DFT results

Formula & Space group & System & Theory & Remark & Result \\
\hline
(010) monoclinic Mg$_{2}$Cd$_{2}$STe$_{3}$ surface & Cm & 11.1 Å film & HSE06 & - & average nearest-neighbor distance ⟨d$_{NN}$⟩ 2.622 Å; film thickness (nucleus to nucleus) 9.656 Å; shortest interatomic distance 2.412 Å \\
tetragonal CuAl$_{2}$O$_{4}$ & I4$_{1}$/amd & Zn$_\text{Cu}$ center, 1 in 4 & HSE06 & - & net μ$_{spin}$ per cell 3 μB; maximum local spin moment 0.821 μB \\
(11$\bar{2}$0) trigonal ordered Hf$_{0.75}$Ti$_{0.25}$As surface & P3m1 & 7.4 Å film & SOGGA & - & density of electronic states g(E) within roughly 0.2 eV on either side of the Fermi level 0.622 states/eV per atom \\
TiMn2Al & Fm-3m & neutral Ti vacancy, 32-atom cell, from the pure elements & PBEsol & doubtful & energy of formation 3.2 eV \\
monoclinic Sr$_{3}$CoC$_{3}$PN$_{2}$ & Pm & - & r2SCAN+rVV10 & - & ΔE$_{f}$ -0.6 eV per atom \\
beta-PbO$_{2}$ & - & Pt$_\text{Pb}$ center, 1 in 8 & PBEsol & doubtful: the cell isn't fully relaxed & calculated HOMO-LUMO gap 0.000 eV \\
(11$\bar{2}$0) rhombohedral Ba$_{2}$PtAl$_{2}$ surface & R$\bar{3}$m & 6.4 Å film & HSE06 & doubtful: it includes the strain energy of another functional's geometry & surface energy σ 0.6 J/m^2 \\
monoclinic NiAgCu$_{2}$Al$_{6}$ & Cm & neutral v$_\text{Al}$ center (site 4 of 6), 30-atom cell & HSE06 & - & density of electronic states g(E) within roughly 0.4 eV on either side of the Fermi level 0.183 states/eV per atom \\
tetragonal Ti$_{4}$Pd$_{5}$Zn & P4/mmm & neutral Zn$_\text{Ti}$ center (site 1 of 2), 40-atom cell & PBEsol & - & density of electronic states g(E) within roughly 0.4 eV on either side of the Fermi level 0.940 states/eV per atom \\
(101) tetragonal BaFe$_{2}$Si$_{2}$ surface & I4/mmm & 11.4 Å film & HSE06 & - & calculated electronic band gap 0.0 eV \\
tetragonal Bi$_{2}$O$_{2}$Te & I4/mmm & Se$_\text{Te}$ center, 1 in 5 & r2SCANh & - & calculated widest band gap in the vicinity of the Fermi level 0.676 eV; calculated HOMO-LUMO gap 0.676 eV \\
Y2CuGa & P4/mmm & (110) surface, 12.1 Å film & HSE06 & - & calculated electronic band gap 0.0 eV \\
rhombohedral BaThSb$_{2}$ & R$\bar{3}$m & - & MACE-MPA-0 (machine-learned potential) & without LO-TO splitting & highest phonon wavenumber at q = 0 (without LO–TO splitting) 125 cm-1 \\
tetragonal Pt$_{2}$CuAl & P4/mmm & Si$_\text{Al}$ center, 25% Si & r2SCAN & - & density of electronic states g(E) within roughly 0.4 eV on either side of the Fermi level 0.215 states/eV per atom \\
tetragonal Hf$_{3}$Ge$_{2}$ & P4/mbm & vanadium on the Ge site, 1 in 12 & r2SCAN & - & unit-cell parameter a 7.147 Å; c 3.683 Å; ⟨d⟩ from the doped site to its 9 NNs 2.763 Å; relative change in volume per atom 0.303 % \\
monoclinic Sr$_{2}$Ca$_{2}$SiGe$_{3}$N$_{4}$ & Pm & - & PBEsol & doubtful: the cell and its end members may not have kept one structure & energy relative to the composition-weighted average of SrCaGe$_{2}$N$_{2}$ and SrCaSi$_{2}$N$_{2}$ in their P21/m forms 3.899 meV atom⁻¹ \\
Hf3ZrBi2P2 & P3m1 & (11-20) surface, 5.7 Å film & HSEsol & doubtful: it includes the strain energy of another functional's geometry & surface energy σ 1.6 J/m^2 \\
(100) tetragonal Ta$_{4}$Mo surface & I4/m & 18.2 Å film & r2SCAN+D3(BJ) & - & work function Φ 4.0 eV \\
orthorhombic Ga$_{3}$Al$_{3}$P$_{2}$As$_{4}$ & Pmm2 & Si$_\text{Ga}$ center (next to 3 As and 1 P), 1 in 6 & vdW-DF-cx & doubtful: it includes the strain energy of another functional's geometry & substitution energy E$_{sub}$ 1.5 eV \\
Sr3STeSe & P2/m & - & mTASK & doubtful & electron band mass 0.39 m_0 \\
triclinic Ba$_{3}$Pt$_{4}$Zn$_{7}$ & P$\bar{1}$ & neutral Zn$_\text{i}$ center, 28-atom cell & PBEsol & - & density of electronic states g(E) within roughly 0.4 eV on either side of the Fermi level 0.443 states/eV per atom \\
Zr2Au2AlGa & P-4m2 & - & PBEsol & - & calculated electronic band gap 0.5 eV \\
(110) tetragonal VPdAu surface & I4mm & 3.9 Å film & r2SCAN & - & density of electronic states g(E) within roughly 0.2 eV on either side of the Fermi level 0.817 states/eV per atom; spin polarization around the Fermi energy 65.90 % \\
MgBi2O6 & P42/mnm & Hf substituting for Bi, 1 in 8 & r2SCAN & doubtful & ⟨d⟩ from the doped site to its 6 NNs 2.086 Å \\